DFT results

Formula, Case, Method, Remark, Reactive adsorption energy relative to the gas-phase molecule (negative = exothermic) [eV]
B2H6 on pristine cubic (bixbyite) Y2O3(111), "coverage 0.52 per nm², reacted: split into BH4 (on Y) and BH2 (on O), 2 B-H bonds opened", RPBE-D3//r²SCAN+rVV10, not checked against measurements; other products may be lower, -2.36
"atomic F adsorbed on hydroxylated α-Al2O3(0001), with 15.3 bridging OH per nm²", "coverage 0.73 per nm², reacted: HF (with H from the surface, unbound)", HSE06-D3//r²SCAN+rVV10, not checked against measurements; other products may be lower, -1.58
"Zr(NMe2)4 adsorbed on Si(100)-(2×1), with one OH and one H on each dimer, and every OH on the same side of the row", "coverage 0.85 per nm², reacted: ZrC8H25N4 (with H from the surface, on O)", HSE06-D3//r²SCAN+rVV10, not checked against measurements; other products may be lower, -2.83
HNCO adsorbed on hydroxylated α-cristobalite SiO2(101) with 4.9 single Si–OH groups per nm², "coverage 0.61 per nm², reacted: CH2NO2 (with OH from the surface, on Si)", HSE06-D3//r²SCAN+rVV10, the same calculation in r2SCAN+rVV10 missed its lab check; other products may be lower, -0.73
Ru(EtCp)2 adsorbed on bare RuAl(110), "coverage 1.00 per nm², reacted: split into RuC14H17 (on Al and Ru) and H (on Ru), 2 Ru-C and 1 C-H bonds opened", vdW-DF2, the same calculation in r2SCAN+rVV10 missed its lab check; other products may be lower, 0.11
"Si2H6 adsorbed on Ge(100)-(2×1), with one Cl on each dimer atom", "coverage 0.78 per nm², reacted: split into SiH3Cl (with Cl from the surface, unbound) and SiH3 (on Ge), 1 Si-Si bond opened", r²SCAN+rVV10, not checked against measurements; other products may be lower, -0.99
"AlMe2Cl adsorbed on hydroxylated wurtzite ZnO(0001), with 5.6 bridging OH per nm²", "coverage 0.92 per nm², reacted: split into AlC2H6 (on O) and Cl (on Zn), 1 Al-Cl bond opened", r²SCAN+rVV10, "not checked against measurements; the slab has an unscreened polarization field; counts from the monomer, though the vapour can be largely dimers; other products may be lower", -3.97
MoO2Cl2 adsorbed on the clean m-ZrO2(-111) surface, "coverage 0.75 per nm², reacted: split into MoO2Cl (on O and Zr) and Cl (on Zr), 1 Mo-Cl bond opened", r²SCAN+rVV10, not checked against measurements; other products may be lower, -3.21